Calculated properties

compound	space group	system	method	remark	result
surface reaction CH₃CH(CH₃)O_ads → CH₃C(CH₃)O_ads + H_ads on single-crystal Ru(0001)	-	-	optB88-vdW//rev-vdW-DF2	not checked against measurements	energy change of the surface reaction, each species adsorbed on its own 0.22 eV
C₂H₄* ⟶ CH₂CH* + H* at the Ni-terminated (100) facet of δ-phase Ni₂Si (lattice constants b < a < c)	-	-	harmonic transition-state theory on rev-vdW-DF2	this method missed its lab check on barriers	200 °C forward rate constant, log10(k/s⁻¹) 3.8; 300 °C forward rate constant, log10(k/s⁻¹) 5.3; 400 °C forward rate constant, log10(k/s⁻¹) 6.4; log10 kb (s⁻¹ per site, unit coverages) at 300 °C 9.4; log10 of the reaction probability per incident gas molecule at 300 °C -0.1
Hf	P6₃/mmc	ruthenium diffusion via vacancies, on the Hf sublattice, in a pair with one Hf vacancy	PBEsol on r2SCAN geometries	the same calculation in r2SCAN missed its lab check on differences between solutes	Q with thermal equilibrium vacancies 3.04 eV; extrinsic diffusion activation energy (fixed vacancy concentration) 0.69 eV
Si–O bond cleavage in SiH₃–OSiH₃ (HSQ cluster model) by OH⁻ in aqueous solution	-	3 added explicit waters, c(etchant) = 1 mol/L, along the associative path	r2SCAN-D4/SMD//B3LYP-D4	this method missed its lab check; the change with temperature is unreliable; rough, as its top isn't a saddle	log10 k (Eyring, per bond, k in s⁻¹, 80 °C, 1 M etchant) 6.3